rhombohedral CeIr3 (No. 166) was studied in r²SCAN, where its net moment equals 0.02 μB/atom.
CsAgMnCl4 (P21/m) was studied in r²SCAN+U+rVV10, where its net moment equals 0.00 μB/atom.
monoclinic Sc2CuSi2 (No. 12) was studied in r²SCAN, where its net moment equals 0.08 μB/atom.
Fe2NiCu (Pmmm) was studied in r²SCAN, where its net moment equals 1.61 μB/atom.